[r2SCAN+rVV10 with HSE06 band edges] Pmmn Cu3Sn(100) on I-42m Cu2CdSiTe4(110) (remark: this method failed a lab check: a barrier's change between two metals on one substrate): electron barrier = 0.764 eV, hole barrier = 0.376 eV
[r2SCAN+rVV10 with HSE06 band edges] orthorhombic CuTe(001) contact to monoclinic Te₂O₅(101̄), lattice match 2 (remark: this method failed a lab check: a barrier's change between two metals on one substrate): electron barrier = 0.288 eV, hole barrier = 3.05 eV
[r2SCAN+rVV10 with HSE06 band edges] tetragonal MoB(001) contact to orthorhombic GeAsSe(001) (remark: this method failed a lab check: a barrier's change between two metals on one substrate): electron barrier = 1.02 eV, hole barrier = 1.26 eV
[r2SCAN+rVV10 with HSE06 band edges] monolayer MoSi2N4 on 1T-TaS2 (remark: this method failed a lab check: a barrier's change between two contacts, against spectra): electron barrier = 1.57 eV, hole barrier = 0.811 eV
[r2SCAN+rVV10 with HSE06 band edges] single-layer arsenene in contact with Au(111) (remark: this method failed a lab check: a barrier's change between two contacts, against spectra): electron barrier = 0.744 eV, hole barrier = 1.36 eV
[r2SCAN+rVV10 with HSE06 band edges] hexagonal WN(101̄0) contact to cubic Mg₃P₂(110) (remark: this method failed a lab check: a barrier's change between two metals on one substrate): electron barrier = 0.896 eV, hole barrier = 1.33 eV
[r2SCAN+rVV10 with HSE06 band edges] cubic Ti₃InN(100) contact to cubic GeTe(100) (remark: this method failed a lab check: a barrier's change between two metals on one substrate): electron barrier = 0.442 eV, hole barrier = -0.160 eV
[r2SCAN+rVV10 with HSE06 band edges] monoclinic CuAl(112̄) contact to cubic ZrO₂(110) (remark: this method failed a lab check: a barrier's change between two metals on one substrate): electron barrier = 0.357 eV, hole barrier = 4.64 eV
[r2SCAN+rVV10 with HSE06 band edges] tetragonal FePt(001) contact to orthorhombic Bi₂TeO₆(010) (remark: this method failed a lab check: a barrier's change between two metals on one substrate): electron barrier = 0.415 eV, hole barrier = 2.55 eV
[r2SCAN+rVV10 with HSE06 band edges] Im-3m Ta(110) on Pnma BaCu2Se2(100) (remark: this method failed a lab check: a barrier's change between two metals on one substrate): electron barrier = 1.11 eV, hole barrier = 0.579 eV
[r2SCAN with HSE06 band edges] Tl on In2AsP(001) (remark: this method failed a lab check: a barrier's change between two contacts on one III–V crystal; this method failed a lab check: a barrier's change between two nitrides or other such compounds on Si or Ge): electron barrier = 0.138 eV, hole barrier = 0.613 eV
[r2SCAN with HSE06 band edges] Ir₂Si contact on Ge(110): electron barrier = 0.664 eV, hole barrier = -0.0109 eV
[r2SCAN+rVV10 with HSE06 band edges] cubic LuIr₂(111) contact to hexagonal WSe₂(0001) (remark: this method failed a lab check: a barrier's change between two metals on one substrate): electron barrier = 0.576 eV, hole barrier = 0.840 eV
[r2SCAN with HSE06 band edges] In on InAlP2(001) (remark: this method failed a lab check: a barrier's change between two contacts on one III–V crystal; this method failed a lab check: a barrier's change between two nitrides or other such compounds on Si or Ge): electron barrier = 1.23 eV, hole barrier = 0.999 eV
[r2SCAN+rVV10 with HSE06 band edges] monolayer MoS2 on TiSe2 (remark: this method failed a lab check: a barrier's change between two contacts, against spectra): electron barrier = 1.22 eV, hole barrier = 0.855 eV
[r2SCAN+rVV10 with HSE06 band edges] cubic LaS(100) contact to monoclinic Ba₂ZnO₃(001) (remark: this method failed a lab check: a barrier's change between two metals on one substrate): electron barrier = 0.357 eV, hole barrier = 4.11 eV
[r2SCAN+rVV10 with HSE06 band edges] TaN(112̄0) (P6̄m2) contact to orthorhombic ZrO₂(210) (remark: this method failed a lab check: a barrier's change between two metals on one substrate): electron barrier = 1.17 eV, hole barrier = 4.33 eV
[r2SCAN+rVV10 with HSE06 band edges] tetragonal VNi₃(001) contact to tetragonal AlInAs₂(100) [zincblende (110)] (remark: this method failed a lab check: a barrier's change between two metals on one substrate): electron barrier = 0.333 eV, hole barrier = 1.06 eV
[r2SCAN+rVV10 with HSE06 band edges] hexagonal Re(0001) contact to rhombohedral RbLaO₂(0001) (remark: this method failed a lab check: a barrier's change between two metals on one substrate): electron barrier = 4.05 eV, hole barrier = 0.700 eV
[r2SCAN+rVV10 with HSE06 band edges] cubic ScAs(100) contact to tetragonal Ca₄P₂O(001) (remark: this method failed a lab check: a barrier's change between two metals on one substrate): electron barrier = 1.08 eV, hole barrier = 0.960 eV
[r2SCAN+rVV10 with HSE06 band edges] hexagonal Be(0001) contact to tetragonal SnO₂(100) (remark: this method failed a lab check: a barrier's change between two metals on one substrate): electron barrier = -0.535 eV, hole barrier = 3.39 eV
[r2SCAN+rVV10 with HSE06 band edges] tetragonal Ta₂Ni(101) contact to monoclinic NdS₂(100) (remark: this method failed a lab check: a barrier's change between two metals on one substrate; 4f levels left out): electron barrier = -0.328 eV, hole barrier = 1.35 eV
[r2SCAN+rVV10 with HSE06 band edges] tetragonal MoO₂(100) contact to tetragonal MgGeP₂(100) (remark: this method failed a lab check: a barrier's change between two metals on one substrate): electron barrier = 1.08 eV, hole barrier = 1.01 eV
[r2SCAN+rVV10 with HSE06 band edges] hexagonal NbN(101̄0) contact to orthorhombic PtO₂(110) (remark: this method failed a lab check: a barrier's change between two metals on one substrate): electron barrier = 0.833 eV, hole barrier = 1.28 eV